Computed values

RPBE on rescaled r2SCAN geometries run on AlIr (space group No. 221), freestanding (110) thin film (t = 1.06 nm), 5 atomic layers, 300 K, current along [1-10] (remark: not checked against measurements) finished: ballistic conductance per unit width at E − EF = -0.2 eV = 7.26 G₀/nm, ballistic conductance per unit width at E − EF = -0.1 eV = 7.19 G₀/nm, ballistic conductance per unit width at E − EF = +0.1 eV = 6.77 G₀/nm, ballistic conductance per unit width at E − EF = +0.2 eV = 6.12 G₀/nm
r2SCAN+rVV10 run on rutile-phase TiO2, (100) film at +3% biaxial strain, space group Pnn2, the ideal rutile cell's axes (remark: not checked against measurements) finished: lattice constant a = 4.438 Å, cell length b = 4.721 Å, c = 3.039 Å, unit-cell volume per formula unit (V/Z) = 31.84 Å³
ωB97M-V//ωB97X-D3(BJ) run on dipolar dissociation (DD) channel e⁻ + SiF2 → F⁻ + [SiF]⁺ + e⁻ (gas phase) (remark: not checked against measurements) finished: thermodynamic threshold energy at 0 K = 10.49 eV
RPBE on r2SCAN geometries run on Cd (space group P63/mmc), I3 (T2) stacking fault on (0001) (remark: not checked against measurements) finished: fault energy per unit area = 28.1 mJ/m²
transition-state theory with Eckart tunneling on ωB97M-V//ωB97X-D3(BJ) run on the gas-phase ligand exchange TaI5 + SiH2Cl2 → TaHI4 + SiHCl2I (remark: not checked against measurements) finished: log10 of the fraction of collisions leading to reaction at 100 °C (high-pressure limit) = -15.4, log10 of the fraction of collisions leading to reaction at 200 °C (high-pressure limit) = -13.4, log10 of the fraction of collisions leading to reaction at 300 °C (high-pressure limit) = -12.2, log10 of the fraction of collisions leading to reaction at 400 °C (high-pressure limit) = -11.2
r2SCAN+rVV10 run on SiMe3(NMe2) adsorbed on Si(100)-(2×1), with one NH2 and one H on each dimer, and every NH2 on the same side of the row, coverage 0.85 per nm², intact (remark: not checked against measurements) finished: electronic adsorption energy ΔE_ads, exothermic negative = -0.55 eV
ωB97M-V/SMD//B3LYP-D4 run on aqueous cleavage of the Si-O bond of C6H18O3Si3 (SMILES C[Si]1(C)O[Si](C)(C)[O:2][Si:1](C)(C)O1, between its mapped atoms) by acid hydrolysis with H3O⁺, 3 further explicit waters, etchant at 1 mol/L, an alternative to the lowest path found, associative path (remark: this method missed its lab check; probably too high, as the hydronium must stay beside the bond) finished: Gibbs free energy barrier at 25 °C (largest rise from the reactants or any preceding minimum) = 93.6 kJ/mol
DFT-LDA run on Ge-doped t-Hf0.5Zr0.5O2 (P42/nmc, 6.25% Ge on cation sites), clamped to the polar phase's (111) plane at +3% biaxial strain, in its own lowest orientation, one quasi-random Hf15Zr15Ge2O64 cell (remark: the same calculation in r2SCAN+rVV10 missed its lab check; the tetragonal cell is distorted, and is tetragonal only on average) finished: orientationally averaged static dielectric constant, clamped cell = 31.7, static εzz at fixed strain, z along the film normal and the fourfold axis at about 55° to z = 26.8, smallest principal component of the clamped static dielectric tensor = 21.0, intermediate principal static κ at fixed strain = 29.7, highest principal static relative permittivity at constant strain = 44.4
r²SCAN run on amorphous phase of In-Ga-Zn-O with 5:1:6 cation stoichiometry, O atom (bonded to 2 In and 2 Zn at 1.95 to 2.24 Å), defect-free, quenched sample 3 (remark: such values missed their lab check; a learned potential made the glass) finished: ¹⁷O quadrupolar coupling constant C_Q = -1.07 MHz, η (EFG) = 0.47
PBE0-D3(BJ)//ωB97M-V run on the gas-phase reaction Si2H6 → SiH2 + SiH4 (remark: the same calculation in ωB97M-V missed its lab check; the saddle lies below the separated products) finished: one-step enthalpic barrier at 298 K = 172.1 kJ/mol
RPBE//r2SCAN+rVV10 run on bare Cu(111), C6H6 adsorbed, 0.88 nm² cell (remark: not checked against measurements) finished: molecular E_ads, negative for exothermic adsorption = 0.59 eV
r²SCAN run on am-InGaZnO4, In atom (bonded to 5 O; 3.97 Å from the defect) at interstitial H (charge -1; as a hydroxyl; nearest metals Ga at 2.4 Å, Ga at 2.4 Å, Zn at 2.6 Å, Zn at 3.1 Å and Zn at 3.1 Å) (remark: not checked against measurements; a learned potential made the glass; metals trap two of the electrons, and in HSE06 such forms are almost never as stable as charge +1; includes a lasting rearrangement of the glass; without the cell's charged background, about 0.2 eV higher per unit of positive charge; with the core hole its sign may differ) finished: initial-state chemical shift of the In 1s binding energy from its mean in the defect-free film = -0.33 eV, defect-induced initial-state shift in the In 1s binding energy of the same atom = 0.09 eV
ωB97M-V/SMD//B3LYP-D4 with no outer waters run on water-solvated [Cu(C6H4N3)(H2O)] complex, linear, singlet, ligand bound by 1 ring N; ligand, in any protonation state: benzotriazole finished: ligand ring N–Cu Wiberg bond order = 0.33, Wiberg bond order between Cu and coordinated water = 0.19
scalar-relativistic r2SCAN run on an isolated pair of neutral F and La atoms, lowest electronic state found finished: energy gap between the two lowest electronic configurations found at 1.6 Å = 0.10 eV
rev-vdW-DF2 run on SiH(NMe2)3 adsorbed on bare C54-TiSi2(001), coverage 0.64 per nm², intact (remark: not checked against measurements; the thin slab distorts; the surface is metastable, as it has a lower form) finished: electronic adsorption energy ΔE_ads, exothermic negative = -1.24 eV
r2SCAN+rVV10 run on CH2 on α-cristobalite SiO2(101) with 4.9 single silanols per nm², coverage 0.61 per nm², intact (remark: at best metastable, as a reacted form is lower in r2SCAN+rVV10) finished: deformation energy of the surface = 2.35 eV, adsorbate deformation energy = 0.25 eV, interaction energy between the distorted adsorbate and distorted surface = -3.13 eV, ΔEc,nl on adsorption (nonlocal dispersion term) = -0.15 eV, adsorption ΔZPE = 0.29 eV, largest harmonic wavenumber of the adsorbed species = 3195 cm^-1
transition-state theory on HSE06-D3(BJ)//r2SCAN+rVV10 run on OH-terminated amorphous Al2O3 (7.2 OH nm⁻²), reaction Ru(PhEt)(Et-chd) → Ru(PhEt)* + Et-chd (Ru(PhEt)(Et-chd) = (1-ethyl-1,4-cyclohexadiene)(ethylbenzene)ruthenium), 1.11 nm² cell, gas at 10 Pa (remark: r2SCAN+rVV10 missed its lab check on sticking probabilities; a lower path may exist; an upper limit; from a constrained structure, not a true saddle; one patch of a glass that a learned potential made; the slab has a lower form; with estimated vibrations) finished: log10 of the site-normalised net rate (s⁻¹) at 150 °C, parallel reactions not considered = -18.9, log10 of the site-normalised net rate (s⁻¹) at 250 °C, parallel reactions not considered = -15.1, log10 of the site-normalised net rate (s⁻¹) at 350 °C, parallel reactions not considered = -13.0, log10 of the site-normalised net rate (s⁻¹) at 450 °C, parallel reactions not considered = -11.5
ωB97M-V//ωB97X-D3(BJ) run on the gas-phase dissociation SiH2(NHMe2)⁺ → SiH(NHMe2) + H⁺ (remark: not checked against measurements) finished: fragmentation energy at 0 K = 10.04 eV
r²SCAN run on nickel monoaluminide (space group No. 221), freestanding (110) thin film (t = 1.21 nm), 6 atomic layers, with 8.6 O atoms/nm² adsorbed in an ordered layer on the top face finished: adsorption height of O relative to the highest film atom = 0.79 Å, smallest O adatom–Al nearest-neighbour separation = 1.77 Å, smallest O adatom–Ni nearest-neighbour separation = 1.94 Å
r2SCAN-D4/SMD//B3LYP-D4 with no outer waters run on aqueous conversion of [Te(C6H5O7)(OH)4]⁻ (octahedral, singlet, ligand bound by 1 alcohol O and 1 carboxyl O, protonated at carboxyl O) to [TeO(C6H5O7)(OH)2]⁻ (octahedral, singlet, ligand bound by 1 alcohol O and 2 carboxyl O, protonated at carboxyl O), balanced by liquid water; ligand, in any protonation state: citrate (remark: not checked against measurements) finished: standard ΔG at 25 °C = -3.8 kJ/mol
optB88-vdW//rev-vdW-DF2 run on dissociation of adsorbed SiClOH into adsorbed OH and SiCl on the Si-terminated Mo5Si3(110) surface (remark: the same calculation in rev-vdW-DF2 missed its lab check) finished: activation energy (Ea) relative to the adsorbed reactant state = 0.94 eV
r²SCAN run on polar orthorhombic (Pca21) ZrO2 with Ti on 6.25% of the cation sites, (001) film at 0% biaxial strain, one quasi-random Zr30Ti2O64 cell, single domain, axis 1 the long one and 3 along the polarization as counted from fluorite (remark: not checked against measurements) finished: elastic modulus C44 = 80 GPa, elastic modulus C55 = 68 GPa, elastic modulus C66 = 111 GPa
binary-encounter-Bethe (BEB) theory on Hartree-Fock orbitals with an ωB97M-V threshold run on gaseous GeN, name: germanium mononitride (remark: not checked against measurements) finished: total cross section for ionization by electron impact at 70 eV = 4.95 Å², total cross section for ionization by electron impact at 100 eV = 4.68 Å², total cross section for ionization by electron impact at 200 eV = 3.57 Å², total cross section for ionization by electron impact at 500 eV = 2.04 Å², total cross section for ionization by electron impact at 1000 eV = 1.22 Å²
r²SCAN run on Σ3 (22-1)/(001)[1-10] asymmetric tilt grain boundary in fluorite NiSi2 (remark: not checked against measurements) finished: work of separation (W_sep) = 2.44 J m⁻²